| formula | space group | case | method | remark | Eb of interstitial S to the vacancy (no ZPE, Eb > 0 for attraction) [eV] | binding energy Eb between the vacancy and the S interstitial (zero-point vibrations included, positive if binding is favourable) [eV] |
|---|---|---|---|---|---|---|
| dimolybdenum carbide (Mo2C) | Pbcn, no. 60 | S bound to the C vacancy, sulfur with 6 Mo in its first coordination shell | r²SCAN | not checked against measurements; the lowest interstitial has a host atom off its site, which may take a high barrier to reach; in the undisturbed crystal it would dissolve less, bind to vacancies more strongly and perhaps move faster | 2.04 | 2.03 |